an m-HfO2 (100) slab in vacuum (P21/c, 7 cation layers) (no adsorbates) was studied in r2SCAN+rVV10 (remark: not checked against measurements), where its mean cation Bader charge in cation layer 1 (counted from the face with the higher vacuum level) equals 2.57 e, its mean cation Bader charge in cation layer 2 (counted from the face with the higher vacuum level) equals 2.64 e, its mean cation Bader charge in cation layer 3 (counted from the face with the higher vacuum level) equals 2.65 e, its mean cation Bader charge in cation layer 4 (counted from the face with the higher vacuum level) equals 2.65 e, its mean cation Bader charge in cation layer 5 (counted from the face with the higher vacuum level) equals 2.65 e and its mean cation Bader charge in cation layer 6 (counted from the face with the higher vacuum level) equals 2.63 e.